Task: estimate the TPSS result for FeCoPtNi (Cm) (remark: doubtful: it includes the strain energy of another functional's geometry).
Answer: energy of mixing from FePt2Ni and FeCo2Ni in the Pmm2 structure -13.07 meV/atom

Task: estimate the DFT-PBE result for Fe₂Co₃PtNi₂ (Fmm2) (remark: doubtful: it includes the strain energy of another functional's geometry).
Answer: energy of mixing from FePt2Ni and FeCo2Ni in the Pmm2 structure -6.862 meV/atom